{"compound": "(110)-oriented InAs with a clean surface", "system": "etch step *InF + F2(g) → *InF-F + F (on 1 As), where F is shared with In (F2 splitting its F-F bond; once the site has reacted with 1 F2), 1.57 nm² cell", "method": "r2SCAN+rVV10", "bond distance of the new In–F bond in the final state [angstrom]": 2.23}
{"compound": "(110)-oriented InP with a clean surface", "system": "etch step *InF + F2(g) → *InF-F + F (on 1 P), where F is shared with In (F2 splitting its F-F bond; once the site has reacted with 1 F2), 1.47 nm² cell", "method": "r2SCAN+rVV10", "bond distance of the new In–F bond in the final state [angstrom]": 2.28}